{"compound": "tetragonal RuAl2", "space_group": "P4/mmm", "method": "DFT (r2SCAN)", "DOS near EF (about ±0.2 eV) [states/eV per atom]": 0.176, "Voigt–Reuss–Hill shear modulus [GPa]": 109.5, "isotropic Young's modulus in the Voigt–Reuss–Hill (VRH) scheme [GPa]": 271.4, "VRH Poisson's ratio": 0.240, "vL (polycrystal) [km/s]": 7.181, "shear sound speed (polycrystalline) [km/s]": 4.202}
{"compound": "orthorhombic AlY2Si2", "space_group": "Immm", "method": "DFT (LDA)", "DOS near EF (about ±0.2 eV) [states/eV per atom]": 0.496}